Computed values

2H-stacked WSe2 (P63/mmc) in which ruthenium substitutes for 4.17% of the tungsten atoms (impurity density 6.7×10²⁰ cm⁻³) (bulk layered crystal, periodic neutral dopants, undoped r2SCAN+rVV10 lattice, site symmetry mm2, no SOC) was studied in r²SCAN on r²SCAN+rVV10 geometries (remark: not checked against measurements; another form is close in energy, and other methods may prefer it), where its calculated ε̄ − EV of the second-lowest in-gap impurity band equals 1.12 eV, its calculated bottom of the second-lowest impurity band in the gap above the valence band edge equals 0.97 eV, its calculated top of the second-lowest impurity-state band lying in the gap relative to the valence band maximum equals 1.20 eV, its occupation fraction of the 2nd-lowest gap-state impurity band equals 0.0 %, its share on Ru of the second-lowest impurity band in the gap equals 25 % and its Ru-neighbor share of the second-lowest in-gap impurity band equals 13 %.